An O atom (bonded to 1 In, 1 Ga and 1 Zn; 3.96 Å from the defect) at interstitial H (charge +1; as a hydroxyl; nearest metals Zn at 2.5 Å, In at 2.6 Å, Zn at 2.6 Å, In at 2.8 Å and In at 3.0 Å) in low-density a-InGaZnO₄ model with ρ = 4.75 g·cm⁻³ was studied in r2SCAN meta-GGA (remark: such values missed their lab check; a learned potential made the glass), where its nuclear quadrupole coupling constant C_Q of ¹⁷O equals 3.89 MHz and its asymmetry parameter of the nuclear quadrupole interaction equals 0.81.